DFT results

Dy2Mg2NiCuBi4 (R3m), (10-116) surface by r2SCAN (remark: on the first side of (1 0 −1 16), next to Dy and Ni) -> energy of H2's fragments side by side in r2SCAN -0.72 eV
Sr5LaV2O7N3 (P21), (101) surface by r2SCAN (remark: on (101), next to La, N and Sr) -> energy of H2's fragments side by side in r2SCAN -0.92 eV